H atom transfer from adsorbed CH3C(CH2)NC(CH3)NCH(CH2)CH2 to the Al-terminated NiAl(100) surface, leaving CH2CH(CH2)NC(CH3)NC(CH2)CH2* by harmonic transition-state theory on optB88-vdW//rev-vdW-DF2 (remark: the same calculation in rev-vdW-DF2 missed its lab check on barriers) → log10(kf/s⁻¹) at 200 °C 7.1, log10(kf/s⁻¹) at 300 °C 8.2, log10(kf/s⁻¹) at 400 °C 8.9, log₁₀(k_−1/s⁻¹), reverse step, per site with θ = 1 for each reacting adsorbate, T = 300 °C 2.5